Crystal & Space group & Case & Theory & Result \\
\hline
CaLaSn6 & P4/mmm & - & PET-OMAD-S (machine-learned potential) & second-order elastic constant C44 26.49 GPa \\
Nb8CN7 & P-3m1 & applied [1-100]–[0001] shear of +4.5% & DFT (PBE) & computed band gap E_g 0.00 eV \\
NbW2MoS5Te3 & Pm & - & r2SCAN+D3(BJ) & DOS within ~0.4 eV of E_F 0.315 states/eV per atom \\
Sn3GeO8 & Cmmm & uniaxial strain ∥ [010]: +2% & HSE06@PBE & computed min. direct gap 2.578 eV \\